Calculated properties

1. Mn1 Ni1 O2 (1 1 0) surface in #123, thickness t = 4.4 Å: LDA (remark: not the ground state; doubtful: it includes the strain energy of another functional's geometry) surface formation energy 1.16 J/m²